Simulation summary

hydrogen-terminated AlN(0001) surface, reaction GaCH3(g) → GaCH3* (adsorption of a growth species), 0.75 ML H coverage, 1.00 nm² surface cell
functional: HSE06-D3(BJ)//r²SCAN+rVV10
remark: not checked against measurements
adsorption energy E$_{ad}$ (more negative means stronger binding): -2.99 eV

atomic H on the ferromagnetic Ni(111) surface, 2.1 × 10¹⁴ H atoms/cm², lowest-energy position
functional: r²SCAN+rVV10 on rescaled rev-vdW-DF2 geometries
remark: the same calculation in rev-vdW-DF2 missed its lab check on pure metals
ΔE$_{ads}$ for ½ H$_{2}$(g) + * → H* (negative if exothermic): -0.59 eV

AlMe3 adsorbed on α-cristobalite SiO2(101) with 4.9 Si-H per nm², coverage 0.61 per nm², intact
functional: r²SCAN+rVV10
remark: not checked against measurements
E$_{ad}$ with ½ E(Al2Me6) as the gas-phase reference: -0.02 eV

one HCl molecule on free-standing monolayer h-BN with a triangular nine-atom hole (six B and three N) whose 9 rim atoms each carry one H
functional: RPBE-D3(0) on r²SCAN+rVV10 geometries
remark: r2SCAN+rVV10 missed its lab check on the few such cases measured; the molecule can also react with the sheet
energy of physisorption (negative if energetically favourable): -0.450 eV

AlCl3 adsorbate on a clean InAs(110) substrate, adsorbed without dissociation, 0.64/nm²
functional: rev-vdW-DF2//r²SCAN+rVV10
remark: the same calculation in r2SCAN+rVV10 missed its lab check
E$_{ads}$ (vs. ½ Al$_{2}$Cl$_{6}$): -1.23 eV

AlCl3 adsorbed on bare Si(100), with buckled dimers (p(2×2)), coverage 0.85 per nm², intact
functional: RPBE-D3//r²SCAN+rVV10
remark: the same calculation in r2SCAN+rVV10 missed its lab check
E$_{ads}$ (vs. ½ Al$_{2}$Cl$_{6}$): -1.28 eV

GaN(0001) with OH on three of every four top Ga atoms and H2O on the fourth, with adsorbed AlCl3, adsorbed without dissociation, 0.95/nm²
functional: ωB97M-V//r²SCAN+rVV10
remark: not checked against measurements; the slab has an unscreened polarization field; the surface is metastable, as it has a lower form; a bond of the surface opens
E$_{ads}$ (vs. ½ Al$_{2}$Cl$_{6}$): -2.24 eV

clean β2(2×4) reconstruction of GaAs(001), reaction GaCH3(g) → GaCH3* (adsorption of a growth species), cell cross-section 2.55 nm² parallel to the surface
functional: HSE06-D3(BJ)//r²SCAN+rVV10
remark: not checked against measurements; includes a rearrangement of the surface
adsorption energy E$_{ad}$ (more negative means stronger binding): -2.83 eV

AlCl3(ads) on bare monoclinic-phase ZrO2(001), adsorbed without dissociation, 0.93/nm²
functional: rev-vdW-DF2//r²SCAN+rVV10
remark: not checked against measurements; the surface is metastable, as it has a lower form; at best metastable, as a reacted form is lower in r2SCAN+rVV10
E$_{ads}$ (vs. ½ Al$_{2}$Cl$_{6}$): -2.49 eV

Si0.5Ge0.5(100) with OH on each dimer's Si and H on its Ge, on alternate sides of the row, with adsorbed AlCl3, adsorbed without dissociation, 0.82/nm²
functional: rev-vdW-DF2//r²SCAN+rVV10
remark: not checked against measurements; one random arrangement of the alloy
E$_{ads}$ (vs. ½ Al$_{2}$Cl$_{6}$): -1.08 eV

bare In$_{0.5}$Ga$_{0.5}$As(110) with adsorbed AlMe2Cl, 0.69 intact molecules per nm²
functional: r²SCAN+rVV10
remark: this method missed its lab check; the alloy is an ordered stand-in
E(adsorbate/surface) − E(surface) − ½E([AlMe2Cl]2): -0.96 eV

one Kr atom on free-standing monolayer h-BN with a four-atom hole (one N and its three neighbours) whose 6 rim atoms are replaced by O
functional: HSE06-D3(BJ) on r²SCAN+rVV10 geometries
remark: r2SCAN+rVV10 missed its lab check on the few such cases measured
energy of physisorption (negative if energetically favourable): -0.149 eV

S adatom on Cu(110), 1.8 × 10¹⁴ S atoms/cm², lowest-energy position
functional: rev-vdW-DF2
remark: this method missed its lab check on pure metals
adsorption energy of S relative to H$_{2}$S(g) − H$_{2}$(g) (negative = exothermic): -1.68 eV

clean mixed-dimer InP(001)-(2×4) surface, reaction GaCH3(g) → GaCH3* (adsorption of a growth species), cell cross-section 2.77 nm² parallel to the surface
functional: rev-vdW-DF2//r²SCAN+rVV10
remark: not checked against measurements; a bond of the slab itself opens
adsorption energy E$_{ad}$ (more negative means stronger binding): -1.48 eV

AlMe3 adsorbed on bare W(110), coverage 0.88 per nm², intact
functional: rev-vdW-DF2
remark: the same calculation in r2SCAN+rVV10 missed its lab check; at best metastable, as a reacted form is lower in r2SCAN+rVV10
E$_{ad}$ with ½ E(Al2Me6) as the gas-phase reference: -1.43 eV

AlCl3 on Mo(110) with one threefold-hollow O per two surface Mo atoms in a (2×1) arrangement, adsorbed without dissociation, 0.89/nm²
functional: vdW-DF2
remark: not checked against measurements; at best metastable, as a reacted form is lower in r2SCAN+rVV10
E$_{ads}$ (vs. ½ Al$_{2}$Cl$_{6}$): -1.18 eV